{"compound": "initially bare Al(110), then modified (added O: 1.1 per nm²)", "system": "recoil ejection of Al from the surface, kick along the outward normal to the Al atom, which has 6 Al-Al and 1 Al-O bonds to the surface and lies 0.43 Å below the highest atom, 0.90 nm² cell at 0 K", "method": "r2SCAN meta-GGA", "mean length of its Al-Al bonds to the surface (before the kick) [Å]": 2.75, "length of its Al-O bond to the surface (before the kick) [Å]": 1.82, "Bader charge of the kicked Al (before the kick) [e]": 0.61, "mean Bader charge of the Al bonded to it (before the kick) [e]": 0.15, "mean Bader charge of the O bonded to it (before the kick) [e]": -1.77}